Computed values

compound & case & theory & remark & segregation energy from a substitutional site in bulk Ir (negative if bound) (most stable site) [eV] \\
\hline
Mn-doped Ir Σ5 (310)[001] symmetric tilt grain boundary (fcc) & 0.94 nm² per solute atom & RPBE & the same calculation in r2SCAN missed its lab check & -0.10 \\